At the TASK on r2SCAN geometries level, the F-43m CdTe host with sodium incorporated at 6.25% of the cadmium lattice positions (9.0×10²⁰ cm⁻³) (periodic dopant array, charge state q = 0, cell fixed to the undoped r2SCAN+rVV10 lattice, no SOC) (remark: the same calculation in HSE06 missed its lab check) shows a blue shift of the absorption edge of 0.484 eV, a hole optical effective mass of 0.726 m0 and an unscreened plasma frequency of 1.31 eV.
According to TASK on r2SCAN geometries, the F-43m GaSb host with magnesium incorporated at 3.12% of the gallium lattice positions (5.5×10²⁰ cm⁻³) (periodic dopant array, charge state q = 0, cell fixed to the undoped r2SCAN+rVV10 lattice, no SOC) (remark: the same calculation in HSE06 missed its lab check) has a blue shift of the absorption edge of 0.525 eV, a hole optical effective mass of 0.319 m0 and an unscreened plasma frequency of 1.54 eV.